Computed values

Task: estimate the r²SCAN+rVV10 result for the band of the Ge-Si stretch of SiH2 bonded to Cl and Ge (mixed with the motion of the slab's own bonds; one mode per cell) at the reacting site before the step SiH2Cl* → SiH* + HCl(g) (at two bonded surface atoms (Ge-SiH2Cl and Ge-H)) on otherwise H-passivated (110) surface of Si (simulation cell of 1.3 nm²) (remark: less sure, as it couples to atoms that were held).
Answer: harmonic wavenumber 338 cm-1 and harmonic wavenumber with D in place of H 326 cm-1

Task: estimate the PBEsol result for the band of the Si-O stretch of OH bonded to Si (mixed with the motion of the slab's own bonds; one mode per cell) at the reacting site after the step O-H* + SiMe3Cl → O-SiMe2Cl* + CH4 on α-cristobalite SiO2(101) with 4.9 single silanols per nm² (1.6 nm² cell) (remark: such values missed their lab check in r2SCAN+rVV10; the product may have lower forms).
Answer: harmonic wavenumber 952 cm-1